the elementary step *SiClOC(CH3)(CHC(CH3)(O)) → *SiOC(CH3)(CHC(CH3)(O)) + *Cl on the Si termination of PtSi(011) (cell axes b < a < c) was studied in optB88-vdW//rev-vdW-DF2 (remark: the same calculation in rev-vdW-DF2 missed its lab check), where its activation barrier from the adsorbed reactant equals 0.45 eV.
Within r2SCAN+rVV10//rev-vdW-DF2, SiHOC(CH3)(CHC(CH3)(O))* → SiOC(CH3)(CHC(CH3)(O))* + H* on Ru(10-15) (remark: the same calculation in rev-vdW-DF2 missed its lab check; a bond is so stretched that an adsorbate may be little more than its pieces) is found to have an activation barrier from the adsorbed reactant of 0.17 eV.
the reaction HCl* → Cl* + H* on Si-terminated CoSi2(111) precovered with 2.0 Co(Cp) per nm² (1.49 nm² cell) was studied in rev-vdW-DF2 (remark: this method missed its lab check on clean surfaces' barriers; the barrier may be too low, as DFT didn't follow the whole path), where its activation barrier from the adsorbed reactant equals 0.03 eV and its reverse activation barrier from the separately adsorbed products equals 1.05 eV.
Within optB88-vdW//rev-vdW-DF2, the reaction cyclo[CH(SiI)CHCHCHCH]* → cyclo[CH(Si)CHCHCHCH]* + I* on Si-terminated TiSi(210) (axes b < c < a) (remark: the same calculation in rev-vdW-DF2 missed its lab check) is found to have an activation barrier from the adsorbed reactant of 0.84 eV.
Ti(C2H4)Cl3* decomposition to TiCl3* + C2H4* on an Al-terminated γ-TiAl(110) slab was studied in r2SCAN+rVV10//rev-vdW-DF2 (remark: the same calculation in rev-vdW-DF2 missed its lab check; the slab's lower magnetic state isn't used), where its activation barrier from the adsorbed reactant equals 0.72 eV.
Within rev-vdW-DF2, the reaction CHCH(C)O* → CHCHO* + C* on Mo(111) (remark: this method missed its lab check) is found to have an activation barrier from the adsorbed reactant of 0.96 eV.
the bond scission of adsorbed (CH3)3CNH2 that gives CH3C(CH2)(CH3)NH2* and H* on rhodium (111) was studied in RPBE//rev-vdW-DF2, where its activation barrier from the adsorbed reactant equals 0.92 eV and its energy of the transition state relative to the gas-phase reactant equals 0.60 eV.
Within optB88-vdW//rev-vdW-DF2, CH2OH* dissociation to HCHO* + H* on the RhAl(110) surface exposing both Al and Rh (remark: the same calculation in rev-vdW-DF2 missed its lab check) is found to have an activation barrier from the adsorbed reactant of 0.52 eV.
the elementary step CH2NH* → CH2* + NH* over silicon-terminated ZrSi2(021) indexed with c < a < b was studied in r2SCAN+rVV10//rev-vdW-DF2 (remark: the same calculation in rev-vdW-DF2 missed its lab check), where its activation barrier from the adsorbed reactant equals 0.94 eV and its energy of the transition state relative to the gas-phase reactant equals -1.21 eV.
Within r2SCAN+rVV10//rev-vdW-DF2, TiCl4_ads → TiCl3_ads + Cl_ads on silicon-terminated TiSi2(111) with the C54 structure (remark: the same calculation in rev-vdW-DF2 missed its lab check) is found to have an activation barrier from the adsorbed reactant of 0.24 eV and an energy of the transition state relative to the gas-phase reactant of -0.52 eV.
AlH(CH3)I(a) → AlHI(a) + CH3(a), Al3Sc(111), Al/Sc termination was studied in RPBE//rev-vdW-DF2, where its activation barrier from the adsorbed reactant equals 0.95 eV and its energy of the transition state relative to the gas-phase reactant equals -0.17 eV.
the dissociation of adsorbed Ni(PF3)2 into adsorbed Ni(PF3) and PF3 on the Si-terminated NiSi2(111) surface was studied in RPBE//rev-vdW-DF2, where its activation barrier from the adsorbed reactant equals 1.06 eV.
the reaction CCHCHC* → CHCHC* + C* on Mo/Si-terminated tetragonal MoSi2(110) was studied in RPBE//rev-vdW-DF2 (remark: the surface itself rearranges; a much lower path may exist), where its activation barrier from the adsorbed reactant equals 1.91 eV.
the reaction TaCp(CO)* → Ta(Cp)* + CO* on N-terminated ε-TaN(10-11) was studied in RPBE//rev-vdW-DF2 (remark: an earlier saddle may be higher), where its activation barrier from the adsorbed reactant equals 1.26 eV.
Within rev-vdW-DF2, splitting of chemisorbed SiFCH3 into adsorbed SiCH3 and a fluorine adatom on Si-terminated TaSi2(10-12) (remark: this method missed its lab check; the surface itself rearranges) is found to have an activation barrier from the adsorbed reactant of 0.22 eV.
the bond scission of adsorbed SiF2 that gives SiF* and F* on tungsten (110) was studied in RPBE//rev-vdW-DF2, where its activation barrier from the adsorbed reactant equals 0.18 eV and its energy of the transition state relative to the gas-phase reactant equals -1.82 eV.